formula, space group, system, theory, remark, result
AlH(CH₃)₂* on Al₃Ta(110) (Al-terminated) with 7.2 Br per nm² pre-adsorbed, -, cell cross-section 1.4 nm^2, rev-vdW-DF2, the surface itself rearranges; the layer rearranges into a lower form than its reference; may include a further rebuilding of the surface, q_Bader(ads) 0.02 e; ΔWF on adsorption -0.24 eV; largest harmonic frequency of the adsorbed species 3030 cm^-1
bare rutile GeO2(110), -, "etch step *OH + *OH → *O + H2O(g) (H2O forming from OH and a neighbouring OH; once the site has reacted with 2 HF), 1.07 nm² cell", rev-vdW-DF2//r²SCAN+rVV10, not checked against measurements; other bonds change too; sensitive to the slab's thickness; the initial surface may have a lower form, "reaction energy (to the separated products, at the best site found) 1.77 eV"
"hydroxylated monoclinic ZrO2(-111), with 4.5 bridging OH per nm²", -, "Ta atom (in C12H29N3Ta; bonded to 3 N, and to 2 O of the surface) of the adsorbed product of the step O-H* + Ta(NtBu)(NEt2)3 → O-Ta(NtBu)(NEt2)2* + HNEt2, coverage 0.75 per nm²", PBEsol ΔSCF on r²SCAN+rVV10 geometries, "its lab check passed, but had no case like this; its calibration, in a metal, may not carry over; the product may have lower forms; less sure for a transition metal in a compound", binding energy Eb of the tantalum 4f7/2 level with respect to the vacuum level of the surface without adsorbates (calibrated to one measured line) 28.87 eV
diamond-cubic germanium, -, "C–vacancy pair, charge-state-specific ground-state geometry", DFT-HSE06, the spin is unsure, acceptor ionization energy (0/-1) 0.17 eV; rate of change with pressure of ET − EV for the (0/-1) level 1 meV/GPa; pressure coefficient of EC − ε(0/-1) 49 meV/GPa
"GeH(GeH₃)(OH)-GeH₃/H2O etch reaction (germanium cluster model, Ge-Ge bond breaking, NH₃-assisted, aqueous)", -, "3 additional explicit water molecules, 1 M etchant, associative mechanism", ωB97M-V/SMD//B3LYP-D4, this method missed its lab check, "Gibbs free energy of association of the separated reactants into the reactant complex at 25 °C 19.7 kJ mol⁻¹; free-energy difference at 25 °C (first intermediate, an adduct, minus separated reactants) 59.4 kJ mol⁻¹; free energy of the Ge–Ge cleavage transition state TS2 at 25 °C relative to the reactants at infinite separation 104.4 kJ mol⁻¹; relative Gibbs energy ΔG of INT2 (bond cleaved, incoming group bound to the central atom, 25 °C, separated reactants as zero) 84.7 kJ mol⁻¹; Gibbs free energy change at 25 °C from the isolated reactants to the third transition state (transfer of hydrogen) 116.0 kJ mol⁻¹; Gibbs energy ΔG of the post-reactive complex relative to the reactants at infinite separation (25 °C) 13.8 kJ mol⁻¹"
the reaction Rh(CH2CHCHCH2)(Cp)* → Rh(CH2CHCCH2)(Cp)* + H* on Rh(111) precovered with 12.7 H per nm², -, 1.57 nm² cell, RPBE//rev-vdW-DF2, "the barrier may be too high, as the path starts above the reactants' lowest state", saddle-point energy with respect to the gaseous reactant 2.13 eV
amorphous Ga2O3, -, "Ga atom (bonded to 4 O; 3.25 Å from the defect) at interstitial H (charge +1; as a hydroxyl; nearest metals Ga at 2.4 Å, Ga at 2.7 Å, Ga at 3.1 Å, Ga at 3.3 Å and Ga at 3.3 Å)", HSE06 on r²SCAN geometries, such values missed their lab check; a learned potential made the glass, C_Q (e²qQ/h) of ⁷¹Ga 25.9 MHz
Zn₀.₆₇Mg₀.₃₃O in the NaCl (B1) structure containing 8.33% calcium on the metal sites, -, "no applied stress, one SQS realization with cell contents Zn₂₈Mg₁₆Ca₄O₄₈", r²SCAN+rVV10, not checked against measurements, lattice parameter a 4.283 Å
luzonite Ga3AlAs4, P-43m, "interstitial P, an ordered alloy", DFT-HSE06, a lower state may be missing; this method missed its lab check, highest stable defect charge state 1 e; q_min (lowest stable charge state) -1 e
SbCl(NiPr₂) + Cl⁻ channel of DEA to gaseous SbCl₂(NiPr₂), -, -, B2GP-PLYP-D3(BJ)//ωB97X-D3(BJ), not checked against measurements, thermochemical threshold at 0 K -0.01 eV
α-Al2O3, R-3c, "C on Al's site next to C on O's site, charge 0, C1 symmetry, atom: the other of the defect's two C, with 1 C and 2 O as neighbours", DFT-r2SCAN, -, highest single-atom vibrational wavenumber with all other atoms frozen 1265 cm^-1; single-atom vibrational frequency along the axis of intermediate stiffness with all other atoms frozen 935 cm^-1; lowest vibrational wavenumber from the single-atom partial Hessian (all other atoms frozen) 676 cm^-1
amorphous GeSe2, -, "reaction Se-Se + H2 → Se-H + H-Se of one molecule with one Se-Se bond, at one 2.34 Å bond picked as typical, with the attacked Se bonded to 1 Se and 1 Ge, and the leaving Se to 1 Se and 1 Ge at an angle of 102° to the bond", transition-state theory on r²SCAN+rVV10, not checked against measurements; a learned potential made the glass; other bonds change too; may be several orders of magnitude too high; no tunnelling or back reaction, "base-10 logarithm of the unimolecular rate constant in s⁻¹ for reaction of the pre-reactive complex at 25 °C -17.9; log₁₀ of the pseudo-first-order rate constant per bond in s⁻¹, in equilibrium with gas at 1 bar and 25 °C -26.6"
amorphous La2Si2O7, -, "reaction Si-O + CH3OH → Si-OCH3 + H-O of one molecule with one Si-O bond, at one 1.66 Å bond picked as typical, with the attacked Si bonded to 4 O, and the leaving O to 2 Si at an angle of 118° to the bond", rev-vdW-DF2 on r²SCAN+rVV10 geometries, the same calculation in r2SCAN+rVV10 missed its lab check on reaction energies; a learned potential made the glass; other bonds change too; the search is unsure in glasses with a metal, reaction energy relative to the gas-phase molecule and the pristine glass (negative = exothermic) 1.27 eV
antiparallel bilayer of GaSe-type InS on SnSe₂ in AbC BaaB stacking, -, "registry given bottom first, anions in caps, strained to a shared lattice constant a", HSE06 on r²SCAN+rVV10 geometries, not checked against measurements, calculated band gap Eg 1.47 eV
"CH₃N(CH₃)CHC(CH₃)O* → N(CH₃)₂* + CH₃C(CH)O* on the Al/Cu-terminated η2-CuAl(001) surface, indexed with b < c < a", -, -, harmonic transition-state theory on RPBE//rev-vdW-DF2, -, "log10 of the forward rate constant in s⁻¹ at 200 °C 8.4; log10 of the forward rate constant in s⁻¹ at 300 °C 9.3; log10 of the forward rate constant in s⁻¹ at 400 °C 9.9; log10(k_rev/s⁻¹) at 300 °C, per site at unit coverages -0.6"
displacement of 2 H₂O from [Fe(C₂H₇NO)(H₂O)₄]²⁺(aq) by C₂H₇NO(aq) to form [Fe(C₂H₇NO)₂(H₂O)₂]²⁺(aq), -, "ligand, in any protonation state: ethanolamine", LC-ωPBE-D3(BJ)/SMD//B3LYP-D4 with no outer waters, the same calculation in ωB97M-V/SMD missed its lab check; the method's mean absolute error on like measurements is 10.4 log units, lg K for complex formation at 25 °C 6.2
(101)-oriented alpha-cristobalite SiO₂ with a silanol number of 4.9 OH/nm2 (all single silanols), -, "reaction O-AlBr2* + NH3 → O-AlBr(NH2)* + HBr (co-reactant's ligand exchange; following O-H* + AlBr3 → O-AlBr2* + HBr; the grafted Al is bonded to one O and one OH of the surface), slab area 1.63 nm² per cell", HSE06-D3(BJ)//r²SCAN+rVV10 with a CCSD(T) cluster correction, not checked against measurements; other bonds change too, E(separated products) − E(separated reactants) -0.70 eV
gas-phase protolysis SiH(N(CH3)2)3 + HCOOH → SiH(N(CH3)2)2(OCHO) + HN(CH3)2, -, -, ωB97M-V//ωB97X-D3(BJ), this method missed its lab check on activation energies, enthalpy of the singlet transition state relative to the separated reactants at 298 K -26.9 kJ mol⁻¹
"adsorption structure of MoCl₅ on bare, non-hydroxylated β-Si₃N₄(0001)", -, "adsorbed as the whole molecule, 0.67 per square nanometre", rev-vdW-DF2//r²SCAN+rVV10, "not checked against measurements; partly dissociated, with a bond stretched by over 18%; the gap nearly closes, so it's sensitive to the cell and method; the surface is metastable, as it has a lower form; at best metastable, as a reacted form is lower in r2SCAN+rVV10", E_ads (negative for stable adsorption) -2.76 eV
non-polar orthorhombic (Pbcn) HfO2 with N on 1.56% of the anion sites and F on 1.56% of the anion sites, -, "relaxed lattice, Hf₃₂O₆₂NF simulation cell", DFT (LDA), not checked against measurements, "shortest pseudocubic lattice parameter 4.891 Å; pseudocubic lattice parameter bpc, with apc ≤ bpc ≤ cpc 5.148 Å; pseudocubic long-axis length 5.636 Å"
amorphous oxide of In and Ga in the atomic ratio 2:1, -, "Ga atom (neighbours O at 1.81, 1.82 and 1.89 Å; H at 1.65 Å; nearest metal In at 3.30 Å; 1.65 Å from the defect) at an O vacancy holding two H (charge 0; as two H on metals; the missing O was bonded to 2 In and 1 Ga; nearest metals Ga at 1.9 Å, In at 2.0 Å, In at 2.1 Å, In at 3.4 Å and In at 3.8 Å)", r²SCAN ΔSCF, not checked against measurements; a learned potential made the glass; the structure isn't a minimum in HSE06; includes a lasting rearrangement of the glass, core-electron binding energy shift ΔCEBE of Ga 2p from the Ga mean in the defect-free film -0.14 eV
H_i in a-In-Si-O (In:Si = 5:1), -, 155-atom model no. 5, HSE06 (relaxed in HSE06) + transition-state theory with r²SCAN prefactors, "a learned potential made the glass; the activation energy is too high, to judge by measurements on In-Ga-Zn oxides", "log₁₀ Dq (cm² s⁻¹), q = +1, at 100 °C -17.1; log₁₀ Dq (cm² s⁻¹), q = +1, at 200 °C -13.7; log₁₀ Dq (cm² s⁻¹), q = +1, at 300 °C -11.6; log₁₀ Dq (cm² s⁻¹), q = +1, at 400 °C -10.0"
gaseous Mn(HCOO)Cp, -, -, ωB97M-V//ωB97X-D3(BJ), -, multiplicity of the electronic ground state 6
amorphous oxide of In and Ga in the atomic ratio 1:5, -, "O atom (bonded to 3 Ga; 2.99 Å from the defect) at an O vacancy (charge 0; the missing O was bonded to 3 Ga; nearest metals Ga at 1.4 Å, Ga at 1.6 Å, Ga at 2.8 Å, Ga at 3.2 Å and Ga at 3.4 Å)", LAK on r²SCAN geometries, such values missed their lab check; a learned potential made the glass, C_Q(¹⁷O) 6.17 MHz